{"compound": "single Ge vacancy in the near-interface region of HfO2 on (001)-oriented Ge", "system": "HfO2/Ge(001) interface 1 at the upper face of the Ge, 3.2 Å deep in Ge, site with Ge coordination number 4", "method": "HSE06", "remark": "one site in one model; this method missed its lab check", "isotropic Ge-73 hyperfine coupling of the atom with the most spin (charge state +1) [MHz]": -187.5}